Computed values

The DFT code (rVV10) predicts that the SiO2 cancrinite framework at a temperature of 480 K and a pressure of 6 bar (SF6 diluted to 10% in N2) has a selectivity of 605.